| Compound | System | Functional | Remark | Excess stress per face along the cell's 6.81 Å edge (positive if tensile) [N/m] | Excess stress per face perpendicular to the cell's 6.81 Å edge (positive if tensile) [N/m] | Magnitude of the shear excess stress per face along the cell's 6.81 Å edge [N/m] |
|---|---|---|---|---|---|---|
| polar o-HfO<sub>2</sub> (011) (bulk Pmn2_1, free-standing slab, 5 cation layers) | indexed on a 3.4 × 5.1 × 3.8 Å cell, with 1 × (OH⁻ added on the positive face and H⁺ added on the negative face) per 43 Å² cell, faces named by its polarization as cut | r2SCAN+rVV10 | not checked against measurements; the film left that phase as it relaxed, and what it became depends on the search | 1.28 | 1.53 | 0.72 |